Calculated properties

PBE0-D3(BJ)/SMD//B3LYP-D4 gives H3PO4-induced splitting of Si(OH)F2-OSiH3 (SiO2 model cluster) at its Si–O bond under aqueous conditions (4 further explicit waters, etchant at 1 mol/L, associative path) (remark: this method missed its lab check) a free energy of activation ΔG_act (25 °C, max. rise from reactants or any prior minimum) of 49.3 kJ mol⁻¹ and a log10 k (Eyring, per bond, k in s⁻¹, 25 °C, 1 M etchant) of 4.2. transition-state theory on RPBE//r²SCAN+rVV10 gives the etch step *RuF + *F → RuF2(g) (the Ru is an adatom, and takes F from the terrace) on F-covered RuAl(110) (1.0 F/nm² on the terrace) (1.00 nm² cell) (remark: not checked against measurements; its electronic state is in doubt; r2SCAN+rVV10's magnetism here may be an artefact; the products lie above the transition state) a log10 of the first-order rate constant k (s⁻¹) for crossing the barrier at 25 °C of -0.3, a log10 of the first-order rate constant k (s⁻¹) for crossing the barrier at 250 °C of 5.1 and a log10 of the first-order rate constant k (s⁻¹) for crossing the barrier at 600 °C of 8.0. PBEsol on r²SCAN geometries predicts that vacancy-mediated Cd diffusion in AuAl2 (Fm-3m, #225) (on Al's site, paired with a vacancy of Al, rich limits set by the pure elements or spontaneous vacancies, ignoring other compounds) (remark: the same calculation in r2SCAN missed its lab check; diffusion in real samples may be far faster) has an activation energy of diffusion with equilibrium vacancies, Au-rich of 2.16 eV and an activation energy of diffusion with equilibrium vacancies, Al-rich of 2.83 eV. rev-vdW-DF2 predicts that the reaction HfH(NH2)* → HfH* + NH2* on Hf/N-terminated HfN(100) (remark: this method missed its lab check) has an E_TS − E_IS, with the adsorbed reactant as initial state of 1.34 eV. r²SCAN on r²SCAN+rVV10 geometries predicts that the reaction B-N + CH3OH → B-OCH3 + H-N of one molecule with one B-N bond in amorphous Si28B24N54C8H10 cell representing SiBCN with 8 at.% H (at one 1.46 Å bond picked for a low transition state, with the attacked B bonded to 2 N and 1 C, and the leaving N to 1 B and 2 Si at angles of 109° and 114° to the bond) (remark: the same calculation in r2SCAN+rVV10 missed its lab check on reaction energies; the glass is a bond-switching model; this glass's gap and easiest reactions may be those of defects; the attacked bond doesn't fully break) has a reaction energy ΔE referenced to the isolated molecule and the bare glass, negative if favorable of -0.43 eV. r²SCAN+rVV10 gives F/Ir(100) with 13.6 F atoms nm⁻² adsorbed on the originally clean surface (1.18 nm² cell) (remark: from a provisional projection) an ICOHP(F-Ir), mean for added F bonded to 1 Ir of -4.60 eV and an average covalent bond order ICOBI between F and Ir for newly added F bonded to 1 Ir of 0.52. collision-limit rate theory on CCSD(T)//ωB97X-D3(BJ) predicts that the gas-phase protolysis CuI + H2O2 → Cu(OOH) + HI (remark: the same calculation in ωB97M-V missed its lab check on rates; no saddle was found, and the real rate may be far lower) has an upper limit to log₁₀ k at 100 °C (high-pressure limit, k in cm³ molecule⁻¹ s⁻¹) of -30.8, an upper limit to log₁₀ k at 200 °C (high-pressure limit, k in cm³ molecule⁻¹ s⁻¹) of -26.1, an upper limit to log₁₀ k at 300 °C (high-pressure limit, k in cm³ molecule⁻¹ s⁻¹) of -23.1 and an upper limit to log₁₀ k at 400 °C (high-pressure limit, k in cm³ molecule⁻¹ s⁻¹) of -20.9. r²SCAN with half a core hole gives an O atom (neighbours Ga at 1.84 Å (which has 5 O), Zn at 1.95 Å (4 O), Zn at 1.98 Å (4 O), Zn at 2.28 Å (4 O)) in low-density a-InGaZnO4 (ρ = 5.53 g/cm³) (defect-free, quenched sample 5, rearranged to a lower form, 1 eV broadening, energy scale calibrated to ZnO's measured peak) (remark: such values missed their lab check; a learned potential made the glass) an E_onset (O K-edge, σ = 0.25 Mb) of 532.76 eV, a center of gravity of the O K-edge absorption from 528 to 548 eV of 538.92 eV, an O K-edge NEXAFS peak position (1st of 2) of 535.5 eV and an absorption peak position E_peak at the O K edge (peak 2 of 2) of 538.3 eV. DFT-HSE06 gives substitutional Nb in diamond (C) (charge -1, spin 1, about Td symmetry, nucleus: C with 4 C at 1.52 to 1.55 Å, 3.94 Å from the atom with the most spin, mean of 12 alike) a smallest-magnitude principal value of the ¹³C hyperfine tensor of 0.93 MHz, a principal ¹³C hyperfine coupling constant of intermediate magnitude of 0.95 MHz, a ¹³C hyperfine principal value A_zz (largest in magnitude) of 2.24 MHz and a core-polarization correction to the ¹³C Fermi-contact hyperfine coupling of -0.20 MHz. DFT-PBEsol predicts that the band of the Mo-O stretch of O bonded to Mo (the lower in wavenumber of 2 such; one mode per cell) at the reacting site after the step O-SiMe3* + MoO2Cl2 → O-MoO2Cl* + SiMe3Cl (earlier: SiMe3(NMe2) binds at O-H and loses NMe2 as HNMe2) on hydroxylated (101) face of α-cristobalite SiO2 with 4.9 OH nm⁻² present as single silanols (1.6 nm² cell) (remark: such values missed their lab check in r2SCAN+rVV10; the product may have lower forms) has a vibrational frequency in the harmonic approximation of 947 1/cm. r²SCAN on HSE06 geometries gives Au at an interstitial site in sapphire (Al2O3) (charge 0, spin 1/2, about C1 symmetry, nucleus: Al with 5 O at 1.77 to 2.10 Å, 2.41 Å from the atom with the most spin) (remark: this charge is never the stable one; the isotropic part lacks core polarization) a ²⁷Al isotropic hyperfine coupling constant of 83.3 MHz and a ²⁷Al anisotropic hyperfine constant b (A∥ = a + 2b) of 5.34 MHz. HSE06-D3(BJ) on r²SCAN+rVV10 geometries predicts that a bilayer of α-In2Se3-type In2S3 (fourfold side down) on α-In2Se3-type In2S3 (fourfold side up) midway between AcBbA BcCaB and AcBbA CaAbC stacking (under a vertical pressure of 2 GPa, sites lettered from the bottom, anions in capitals) (remark: not checked against measurements; a layer's own planes slip at some shifts, so it may keep its form only by symmetry; sensitive to the layer spacing, which this method didn't relax) has an energy (enthalpy) relative to AcBbA BcCaB stacking of 49.25 meV per unit cell.